Computed values

When NaBiZr2O6 (C2/m) is calculated with MACE-MPA-0 (machine-learned potential), the isotropic shear modulus μ (Hill approximation) is 30.57 GPa, the VRH-averaged elastic modulus E is 77.30 GPa, the maximum phonon frequency at Γ (simulation cell) is 752.2 cm⁻¹, the Voigt-Reuss-Hill Poisson ratio ν_VRH is 0.264, the longitudinal wave velocity of the polycrystalline aggregate is 4.476 km s⁻¹ and the transverse sound velocity v_t of the polycrystalline aggregate is 2.534 km s⁻¹.
When HfZrGe2O8 (I-4m2) is calculated with SevenNet-l3i5+D3(BJ) (machine-learned potential), the isotropic shear modulus μ (Hill approximation) is 84.74 GPa, the VRH-averaged elastic modulus E is 223.4 GPa, the second-order elastic constant C11 is 363.1 GPa, the second-order elastic constant C12 is 78.05 GPa, the second-order elastic constant C13 is 139.2 GPa and the second-order elastic constant C33 is 430.4 GPa.
In the lab, LiNbO3 (R3c) shows a shear modulus of 68 GPa, a Young's modulus of 170 GPa, a C11 of 198 GPa (single crystal, constant electric field, ultrasonic velocity), a C12 of 53 GPa (single crystal), a C13 of 75 GPa (single crystal, constant field) and a C33 of 242 GPa (single crystal, 298 K). We ran DFT-r2SCAN on ferroelectric LiNbO3 (R3c) and found that its isotropic shear modulus μ (Hill approximation) is 66.88 GPa, its VRH-averaged elastic modulus E is 168.5 GPa, its second-order elastic constant C11 is 206.8 GPa, its second-order elastic constant C12 is 62.14 GPa, its second-order elastic constant C13 is 68.92 GPa and its second-order elastic constant C33 is 240.8 GPa.
When FeCo4 (I4/mmm) is calculated with MACE-MPA-0 (machine-learned potential), the isotropic shear modulus μ (Hill approximation) is 70.91 GPa, the VRH-averaged elastic modulus E is 185.4 GPa, the second-order elastic constant C11 is 263.0 GPa, the second-order elastic constant C12 is 48.06 GPa, the second-order elastic constant C13 is 158.2 GPa and the second-order elastic constant C33 is 236.6 GPa.
When Na3Ag5Se4 (P-43m) is calculated with PET-MAD-S 1.6 (machine-learned potential), the isotropic shear modulus μ (Hill approximation) is 10.91 GPa, the VRH-averaged elastic modulus E is 30.24 GPa, the maximum phonon frequency at Γ (simulation cell) is 207.5 cm⁻¹, the mixing energy relative to Na2Se and Ag2Se in the Fm-3m structure is -14.94 meV per atom, the Voigt-Reuss-Hill Poisson ratio ν_VRH is 0.386 and the longitudinal wave velocity of the polycrystalline aggregate is 3.236 km s⁻¹.
We ran PET-OMat-S+D3(BJ) (machine-learned potential) on cubic Ca3NAs and found that its isotropic shear modulus μ (Hill approximation) is 57.06 GPa, its VRH-averaged elastic modulus E is 133.3 GPa, its second-order elastic constant C11 is 156.7 GPa, its second-order elastic constant C12 is 22.11 GPa and its second-order elastic constant C44 is 51.09 GPa.
When FeCo4Pd (Cm) is calculated with EAM (force field), the isotropic shear modulus μ (Hill approximation) is 52.75 GPa, the VRH-averaged elastic modulus E is 143.4 GPa, the maximum phonon frequency at Γ (simulation cell) is 297.2 cm⁻¹, the mixing energy relative to FeCo5 and FePd5 in the Cm structure is 28.87 meV per atom, the Voigt-Reuss-Hill Poisson ratio ν_VRH is 0.359 and the longitudinal wave velocity of the polycrystalline aggregate is 5.085 km s⁻¹.
When NbMoIr2Si2 (Pmc21) is calculated with SevenNet-l3i5 (machine-learned potential), the isotropic shear modulus μ (Hill approximation) is 63.90 GPa, the VRH-averaged elastic modulus E is 174.9 GPa, the maximum phonon frequency at Γ (simulation cell) is 417.2 cm⁻¹, the Voigt-Reuss-Hill Poisson ratio ν_VRH is 0.368, the longitudinal wave velocity of the polycrystalline aggregate is 5.104 km s⁻¹ and the transverse sound velocity v_t of the polycrystalline aggregate is 2.331 km s⁻¹.